Computed values

[HSE06] Mn5Ru [Amm2] (remark: doubtful: it relaxed to a cell whose proportions differ from the given one's by over 8%): mean atomic volume = 11 Å³ per atom
[HSE06+D3] BSeS [P-1]: calculated direct band gap = 3.155 eV, G_H = 6.16 GPa, modulus of elasticity (Hill average) = 15.32 GPa, Poisson's ratio (Voigt–Reuss–Hill average) = 0.244
[SCAN] YPb3 [Pm-3m] (remark: doubtful): DOS near E_F (about ±0.2 eV) = 0.487 states/eV per atom, avg. Fermi velocity v_F = 6.548 10⁵ m/s
[r2SCAN+D3(BJ)] Bi4S3Te3 [R3m]: mean atomic volume = 30 Å³ per atom
[r2SCAN] Mn2Fe3Al3 [Pmmm]: ρ_calc = 5.798 g/cm³, ⟨d_NN⟩ = 2.585 Å, a = 3.613 Å, unit-cell edge length b = 3.708 Å, lattice constant c = 7.662 Å, avg. NN distance at the Al site (12 neighbors) = 2.637 Å
[r2SCAN] Ag3AsO3 [R3c]: m_e* = 1.01 mₑ
[SevenNet-l3i5 (machine-learned potential)] AuAg4 [Immm]: lowest q = 0 optical phonon frequency ν_opt (minus sign if imaginary) = 46.88 cm⁻¹
[AM05] Mn6Ge2P [P-62m], no spin: calculated electronic band gap = 0.0 eV